compound & symmetry & functional & result \\
\hline
BaMg2N2 & I4/mmm & DFT-r2SCAN & field gradient Vzz (Ba) -1.97 ×10²¹ V/m²; field gradient's asymmetry (Ba) 0.00; quadrupole coupling size (Ba) 11.3 MHz; highest NQR line (Ba) 5.63 MHz; field gradient Vzz (Mg) 1.53 ×10²¹ V/m²; field gradient's asymmetry (Mg) 0.00 \\
strontium calcium copper germanide SrCaCu$_2$Ge$_2$ & P$\bar{3}$m1 & DFT-r2SCAN & volume 22 Å³/atom \\
intermetallic La$_6$CoRu$_2$Au & R3 & DFT-r2SCAN & resistivity times mean free path along worst axis 39.3 ×10⁻¹⁶ Ω m² \\
H3 Rb1 Te1 & Pnnm & DFT-r2SCAN & formation energy -0.4 eV/atom \\
CsFeI4 & P21/c & r2SCAN+U+rVV10 & shear modulus 5.2 GPa; Young's modulus 13.5 GPa; Poisson ratio 0.29; density 4.47 g/cm³; hydrostatic bulk modulus 10.8 GPa; universal anisotropy index 0.58 \\
intermetallic CaPd$_3$Al$_5$ & Cmcm & DFT-r2SCAN & formation energy -0.7 eV/atom \\
intermetallic MnRu$_3$ & P6$_3$/mmc & DFT-r2SCAN & plasma frequency 5.21 eV; rms Fermi velocity 4.41 ×10⁵ m/s; resistivity times mean free path 9.14 ×10⁻¹⁶ Ω m²; lowest plasma frequency 5.09 eV; highest plasma frequency 5.26 eV; resistivity times mean free path along best axis 9.06 ×10⁻¹⁶ Ω m² \\
Fe2 La1 N1 P1 & Cmcm & DFT-r2SCAN & volume 14 Å³/atom \\